Compound & Symmetry & System & Theory & Remark & Minimum optical phonon frequency ω$_{min}$ at the Γ point (imaginary modes negative) [cm-1] \\
\hline
LuNiGa5 & P4/mmm & - & GGA-PBEsol & - & 88.40 \\
SrMgSi$_4$ & No. 191 & - & PET-OMat-S (machine-learned potential) & - & 102.1 \\
Pb$_3$Ag$_2$Zn$_2$P$_4$ & No. 164 & - & PET-OMat-S (machine-learned potential) & - & 17.96 \\
Ti$_2$V$_2$C$_3$N & No. 166 & - & HSE06 & - & 171.5 \\
B$_6$NAs$_5$ & No. 25 & - & GFN1-xTB (tight binding) & - & -247.5 \\
MnFe2PdPt2 & P4mm & - & GGA-PBEsol & not the ground state & 68.58 \\
Ca$_5$Cd$_2$ & No. 15 & - & MACE-MPA-0 (machine-learned potential) & doubtful: it relaxed to a cell whose proportions differ from the given one's by over 8% & 24.32 \\
Rh$_2$ZnCoBi$_8$ & No. 139 & - & GGA-PBEsol & - & 38.29 \\
CaPt4Ag & F-43m & - & GGA-PBEsol & - & 58.83 \\
AuCu$_3$Sn$_4$ & No. 164 & - & GGA-PBEsol & - & 58.74 \\
BeMgO$_2$ & No. 122 & - & PET-OMat-S (machine-learned potential) & - & 275.3 \\
Al$_5$Sn$_2$ & No. 12 & - & PET-OMAD-S (machine-learned potential) & - & 46.67 \\
LaCuGe & P-6m2 & +0.75% biaxial strain in the (0001) plane & r²SCAN & - & 105.2 \\
CaLaNi$_2$Pb$_2$ & No. 164 & - & GGA-PBEsol & - & 46.97 \\
C$_5$H$_5$NO$_3$S & No. 14 & pressurized to 2 GPa & HSE06+D3(BJ) & - & 23.92 \\
C$_2$H$_8$FN$_4$O$_4$P & No. 9 & pressurized to 1.5 GPa & rVV10 & doubtful: the cell isn't fully relaxed & 33.61 \\